[HSE06-D3//r2SCAN+rVV10] Mo(NtBu)2(NMe2)2 adsorbed on Si(100)-(2×1), with one H on each dimer atom, adsorbed without dissociation, 0.42/nm² (remark: not checked against measurements): adsorption energy (negative if bound) = -0.85 eV
[ωB97X-D3(BJ)] gaseous BF3(OMe2)⁺, doublet, in loosely held pieces, cation of: (dimethyl ether)trifluoroboron: stockholder (Hirshfeld) charge on B = 0.45 e, lowest Hirshfeld (stockholder) charge at any one fluorine centre = -0.16 e, most positive fluorine Hirshfeld atomic charge = -0.12 e, Hirshfeld spin population on the B atom = 0.00, Hirshfeld spin population on each F atom = 0.00
[r²SCAN] Re3N in P-6m2 (remark: not checked against measurements): Re s contribution to the projected density of states at the Fermi level = 1 %, PDOS_Re-p(E_F)/ΣPDOS(E_F) = 1 %, Re d-orbital share of the PDOS at E_F = 92 %, PDOS_N-p(E_F)/ΣPDOS(E_F) = 6 %
[transition-state theory on HSE06-D3(BJ)//r2SCAN+rVV10] amorphous Al2O3 with 7.2 OH per nm², carrying the product of O-H* + MoOCl4 → O-MoOCl3* + HCl, reaction MoOCl3* + H2 → MoHOCl2* + HCl, 1.11 nm² cell, gas at 10 Pa (remark: not checked against measurements; one patch of a glass that a learned potential made; the slab has a lower form): log10 of the net turnover frequency in s⁻¹ at 150 °C, neglecting competing reactions = -9.6, log10 of the net turnover frequency in s⁻¹ at 250 °C, neglecting competing reactions = -7.3, log10 of the net turnover frequency in s⁻¹ at 350 °C, neglecting competing reactions = -5.7, log10 of the net turnover frequency in s⁻¹ at 450 °C, neglecting competing reactions = -4.6